DFT results

At the r²SCAN level, Y5As3 (P63/mcm) shows a ⟨q_Bader⟩(Y) of 1.34 e and a ⟨q_Bader⟩(As) of -2.09 e.
At the r2SCAN+U shifted to the HSE06 gap level, triclinic Ba2MnAs2O8 (P-1) shows a long-wavelength refractive index of 1.76, a high-frequency dielectric constant of 3.11, a real refractive index (589 nm) of 1.79, a Δn(λ → ∞) of 0.062, a double refraction for 589 nm light of 0.065 and a νd of 45.
At the r2SCAN+U level, monoclinic Mn2MgAsO4 (C2/c) shows a ⟨q_Bader⟩(Mg) of 1.76 e, a ⟨q_Bader⟩(Mn) of 1.50 e, a ⟨q_Bader⟩(As) of 1.02 e and a ⟨q_Bader⟩(O) of -1.44 e.
At the r2SCAN+U+rVV10 level, triclinic VInK2Cl6 (P-1) shows a ⟨q_Bader⟩(K) of 0.88 e, a ⟨q_Bader⟩(In) of 0.85 e, a ⟨q_Bader⟩(V) of 1.76 e and a ⟨q_Bader⟩(Cl) of -0.73 e.